Simulation summary

| Compound | Space group | System | Theory | Remark | Result |
|---|---|---|---|---|---|
| W | Pm-3n | dissolved Pt | PBEsol on r2SCAN geometries | the same calculation in r2SCAN missed its lab check on differences between solutes | equilibrium Ea for diffusion via vacancies, from the ground-state site 6.88 eV |
| 3C-SiC | F4̄3m, #216 | C_Si-N_C pair, 3C polytype, charge 0, C3v symmetry, atom: the defect's C, with 3 C as neighbours | r²SCAN | - | largest wavenumber from the one-atom partial Hessian (rest of the lattice frozen) 784 cm⁻¹; Einstein-oscillator wavenumber ν̃_E for one atom vibrating along its second-stiffest axis in an otherwise rigid lattice 781 cm⁻¹; Einstein-oscillator wavenumber ν̃_E for one atom vibrating along its axis of smallest force constant in an otherwise rigid lattice 491 cm⁻¹ |
| H-saturated diamond(111) | - | neutral As atom on C's site, 0.88 nm² surface cell | r2SCAN+rVV10 | a carrier lies partly on the slab's underside; includes a rearrangement of the surface | Bader charge of the As atom in the top atomic layer 1.00 e |
| pristine Pt(111) | - | recoil ejection of Pt from the surface, momentum imparted at polar angle 25° from the outward normal, azimuth random among open directions, to the outermost Pt (9 Pt–Pt bonds to the surface), cell area 0.80 nm², T = 0 K | r2SCAN molecular dynamics | not checked against measurements; r2SCAN probably overstates the slab's magnetism | estimated outward translational energy of the desorbed Pt atom after a recoil of 10.52 eV 0.40 eV; estimated outward translational energy of the desorbed Pt atom after a recoil of 11.23 eV 1.15 eV |